formula; symmetry; system; theory; remark; result
Cu2ScZn; P4/mmm; P4/mmm-type order, 67% pairs of dissimilar atoms; OFR2; doubtful: it includes the strain energy of another functional's geometry; relative energy E_rel (reference: Fm-3m ordering) 152.5 meV per atom
Al2Ge4Mn6Sc; P-6m2; treated as non-magnetic; DFT-r2SCAN; -; theoretical VBM–CBM gap 0.00 eV